amorphous InGaZnO4 (cooled at 270 K/ps), O atom (bonded to 3 Ga; to 1 In and 3 Ga without the defect; 2.44 Å from the defect) at an O vacancy (charge +2; the missing O was bonded to 1 In and 2 Ga; nearest metals Ga at 2.1 Å, In at 2.2 Å, Ga at 2.4 Å, Zn at 3.0 Å and Ga at 3.0 Å)
functional: DFT-r2SCAN
remark: not checked against measurements; a learned potential made the glass; includes a lasting rearrangement of the glass; without the cell's charged background, about 0.2 eV higher per unit of positive charge; with the core hole its sign may differ
O 1s XPS binding energy shift (initial-state approximation) referenced to the mean of all O sites in the defect-free film: 0.12 eV
initial-state ΔBE(O 1s) vs. the same atom without the defect: 0.03 eV